- clean 2×1-reconstructed Si(001) surface, band of the bend of SiH bonded to C and two Si (mixed with the C-Si stretch of SiH2 bonded to C and Si; skeletal bend at C bonded to four Si; the highest in wavenumber of 3 such; one mode per cell) at the reacting site after the step Si2H6(g) → Si2H5* + H* (at the two atoms of one dimer (bare Si and bare C)), slab model with a cell area of 2.4 nm²: GGA-PBEsol (remark: not checked against measurements; the product may have lower forms) out-of-plane IR intensity per cell 11 km/mol
- alpha-cristobalite SiO2 (101) surface carrying 4.9 × 10¹⁴ single silanols/cm², band of the Si-O stretch of OH bonded to Ru and Si (mixed with the C-C stretch of CH2 bonded to two C; 2 modes per cell) at the reacting site after the step Ru(chd)(CO)3 → Ru(chd)(CO)2* + CO (chd = 1,3-cyclohexadiene), slab model with a cell area of 1.6 nm²: GGA-PBEsol (remark: not checked against measurements; the product may have lower forms) out-of-plane IR intensity per cell 110 km/mol
- bare molybdenum (110) substrate, band of the antisymmetric C-H stretch of CH2 bonded to C and three Mo (one mode per cell) at the reacting site before the step Et* + H* → C2H6 (earlier: C2H6 dissociates at a bond to H), slab model with a cell area of 1.1 nm²: rev-vdW-DF2 (remark: not checked against measurements) out-of-plane IR intensity per cell 0.0 km/mol
- bare Ru(0001), band of the skeletal bend at N bonded to two C and two Ru (mixed with the antisymmetric Ru-N stretch of N bonded to two C and two Ru; the 2nd highest in wavenumber of 3 such; one mode per cell) at the reacting site before the step NMe2* → NMe* + CH3* (earlier: NMe2 is adsorbed alone), 1.0 nm² cell: rev-vdW-DF2 (remark: not checked against measurements) out-of-plane IR intensity per cell 0.0 km/mol
- hydroxylated monoclinic HfO2(-111), with 2.3 terminal OH and 2.3 bridging OH per nm², band of the rock of CH3 bonded to C (mixed with the twist of CH2 bonded to Al and C; wag of CH2 bonded to Al and C; the lower in wavenumber of 2 such; 4 modes per cell) at the reacting site after the step O-H* + AlEt3 → O-AlEt2* + C2H6, 1.3 nm² cell: rev-vdW-DF2 (remark: not checked against measurements; the product may have lower forms) out-of-plane IR intensity per cell 2.9 km/mol
- hydroxyl-covered (0001) face of alpha-Al2O3 with 15.3 bridged OH groups/nm², band of the symmetric C-H stretch of CH2 bonded to C and Ru (2 modes per cell) at the reacting site after the step Ru(dmbd)(CO)3 → Ru(dmbd)(CO)2* + CO (dmbd = 2,3-dimethylbutadiene), slab model with a cell area of 1.4 nm²: r2SCAN+rVV10 (remark: not checked against measurements; the product may have lower forms) out-of-plane IR intensity per cell 1.8 km/mol
- a-InGaZnO4 terminated by OH at an areal density of 6.9 nm⁻², band of the rock of CH3 bonded to Si (the 2nd highest in wavenumber of 3 such; one mode per cell) at the reacting site before the step O-H* + O-SiMe2(NMe2)* → (O)2SiMe2* + HNMe2 (earlier: SiMe2(NMe2)2 binds at O-H and loses NMe2 as HNMe2), slab model with a cell area of 1.2 nm²: GGA-PBEsol (remark: not checked against measurements; one small patch, and a learned potential made the glass) out-of-plane IR intensity per cell 0.0 km/mol
- β-Si3N4(0001) with NH2 and NH coverages of 6.0 and 6.0 nm⁻², band of the N-H stretch of hydrogen-bonded NH2 bonded to Hf and Si (the lower in wavenumber of 2 such; one mode per cell) at the reacting site after the step N-HfCl(NH2)2* + NH3 → N-Hf(NH2)3* + HCl (earlier: HfCl4 binds at N-H and loses Cl as HCl, then NH3 replaces the grafted group's Cl with NH2, releasing HCl (twice)), slab model with a cell area of 1.5 nm²: rev-vdW-DF2 (remark: not checked against measurements; the product may have lower forms) out-of-plane IR intensity per cell 17 km/mol
- GaN(10-10) with NH2 and H coadsorbed one per site on all first-layer Ga and N atoms respectively, band of the Hf-N stretch of NH bonded to Ga and Hf (mixed with the Ga-N stretch of NH bonded to Ga and Hf; one mode per cell) at the reacting site after the step N-H* + HfCl4 → N-HfCl3* + HCl, slab model with a cell area of 1.0 nm²: r2SCAN+rVV10 (remark: not checked against measurements; the product may have lower forms) out-of-plane IR intensity per cell 48 km/mol
- Ge(110) surface with all other sites capped by H, band of the Ge-H stretch of GeH bonded to three Ge (2 modes per cell) at the reacting site after the step B2H6(g) → BH3* + BH3(g) (at two bonded surface atoms (bare Ge and bare Ge)), slab model with a cell area of 1.4 nm²: rev-vdW-DF2 (remark: not checked against measurements; the product may have lower forms) out-of-plane IR intensity per cell 20 km/mol
- Si0.5Ge0.5(001)-2×1 (clean), band of the bend of SiH bonded to two Ge and Si (2 modes per cell) at the reacting site after the step SiH4(g) → SiH3* + H* (at the two atoms of one dimer (bare Si and bare Si)), slab model with a cell area of 2.5 nm²: r2SCAN+rVV10 (remark: not checked against measurements; the product may have lower forms) out-of-plane IR intensity per cell 0.4 km/mol
- hydroxylated h-La2O3(0001) (10.0 OH nm⁻²), band of the bend of OH bonded to Hf and two La (the highest in wavenumber of 4 such; one mode per cell) at the reacting site after the step O-HfCl3* + H2O → O-HfCl2(OH)* + HCl (earlier: HfCl4 binds at O-H and loses Cl as HCl), slab model with a cell area of 1.2 nm²: GGA-PBEsol (remark: not checked against measurements; one of several forms of this termination; the product may have lower forms) out-of-plane IR intensity per cell 35 km/mol